H<sub>4</sub>CdZnO<sub>4</sub> (space group P2/m), ultrathin sheet, 1 layer by r²SCAN -> VBM depth below vacuum 4.31 eV
ordered PdSi<sub>0.5</sub>Ge<sub>0.5</sub>(001) surface (space group P2<sub>1</sub>), 21.4 Å film by r²SCAN -> workfunction 4.61 eV
Sc<sub>2</sub>AgTiN<sub>4</sub> (space group P-6m2), neutral Ti vacancy, 32-atom cell by WC -> near-Fermi-level density of states (DOS, window half-width ≈ 0.4 eV) 0.310 states/eV per atom
ordered Ga<sub>0.5</sub>Al<sub>0.5</sub>N (space group P3m1) by GGA-PBEsol -> calculated maximum bandgap in the neighbourhood of the Fermi energy 2.816 eV, calculated occupied-unoccupied gap 2.816 eV
IGZO (space group R3m), Ga-site Hg, 1 in 4 by r²SCAN0 -> calculated occupied-unoccupied gap 1.994 eV, maximum local spin moment 0.321 μB
SnGe<sub>3</sub>Si<sub>8</sub> (space group P3m1), Si-site P (site 4 of 8), 1 in 24 by r²SCAN+rVV10 -> calculated occupied-unoccupied gap 0.000 eV
Al<sub>3</sub>Co, (111)-oriented slab, about 11 Å thick, with Ag for the outermost Al by GGA-PBE -> workfunction 4.74 eV
PbSnO2 (space group P4mm), sheet, 4 layers by rev-vdW-DF2 (remark: doubtful) -> workfunction 2.22 eV
MgZnSiGeO<sub>6</sub> (space group R3), neutral Ge vacancy, 40-atom cell by PBE+D3 -> calculated maximum bandgap in the neighbourhood of the Fermi energy 2.822 eV, calculated occupied-unoccupied gap 0.000 eV
β-zirconium nitride chloride, ultrathin sheet, 2 layers by r²SCAN+rVV10 -> hole effective mass (harmonic mean over directions) 1.411 m_e
MgAlB<sub>4</sub> (space group Immm) by r²SCAN -> near-Fermi-level density of states (DOS, window half-width ≈ 0.2 eV) 0.120 states/eV per atom
HfZrVTiO<sub>8</sub> (space group Pm) by GGA-PBEsol -> mixing enthalpy with respect to Pm HfZr<sub>2</sub>TiO<sub>8</sub> and Pm HfV<sub>2</sub>TiO<sub>8</sub> 10.80 meV/atom
orthorhombic nickel germanide(100) surface (space group Pnma), 8.0 Å film by GGA-PBEsol -> surface energy per unit area 2.03 J/m^2
KNa4Cl5 (space group C2/m), Li substituting for Na (site 1 of 2), 1 in 12 by r²SCAN -> cell length a 6.956 Å, lattice parameter b 4.017 Å, unit-cell parameter c 16.75 Å, mean distance between the dopant and its 6 nearest neighbours 2.704 Å, change in average atomic volume -1.560 %
ordered SnS<sub>0.5</sub>Se<sub>1.5</sub> (space group P3m1), S-site Bi, 1 in 4 by PBE+D3(BJ) -> cell length a 3.839 Å, unit-cell parameter c 11.82 Å, mean distance between the dopant and its 3 nearest neighbours 2.869 Å, change in average atomic volume 1.547 %
MnFe<sub>2</sub>Co<sub>2</sub>(001) surface (space group Immm), 18.4 Å film by PET-OMat-S (machine-learned potential) -> surface energy per unit area 2.64 J/m^2
Hf3TiS8 (space group P2/m) by PBE+D3(BJ) -> calculated VBM–CBM gap 0.37 eV
indium(III) antimonide, (100)-oriented slab, about 12 Å thick, with P for the outermost Sb by rVV10 -> near-Fermi-level density of states (DOS, window half-width ≈ 0.2 eV) 0.461 states/eV per atom
ordered Hf<sub>0.25</sub>Ti<sub>0.75</sub> (space group Imm2) by GGA-PBEsol -> average volume per atom 18.0 Å³ per atom
CaAl<sub>2</sub>Si<sub>2</sub>(11-20) surface (space group P-3m1), 8.3 Å film by r²SCAN -> CBM depth below vacuum 3.45 eV
Nb<sub>2</sub>WVO<sub>8</sub> (space group Cmm2) by GGA-PBEsol (remark: not the ground state) -> average volume per atom 11.1 Å³ per atom
ordered Si<sub>0.5</sub>Ge<sub>0.4</sub>Sn<sub>0.1</sub> (space group Imm2), neutral Si-on-Sn antisite defect, 50-atom cell by r²SCAN -> calculated maximum bandgap in the neighbourhood of the Fermi energy 0.357 eV, calculated occupied-unoccupied gap 0.357 eV
Ti<sub>2</sub>CN(11-20) surface (space group R-3m), 9.1 Å film by WC -> near-Fermi-level density of states (DOS, window half-width ≈ 0.2 eV) 0.465 states/eV per atom
ordered Sn<sub>0.125</sub>Si<sub>0.875</sub> (space group P-43m) by r²SCAN (remark: doubtful: it includes the strain energy of another functional's geometry) -> ΔH<sub>mix</sub> from the Fd-3m end members Si and Sn 81.19 meV/atom